Calculated properties

At the DFT (r2SCAN) level, one added atom of nickel in TaB2 (tantalum diboride) in P6/mmm (on a B site, having kicked out the B atom) shows a Ni magnetic moment of 0 Bohr magnetons, a relaxation volume ΔV_rel of 17.3 Å3 and a shortest nickel-boron distance of 1.92 Å.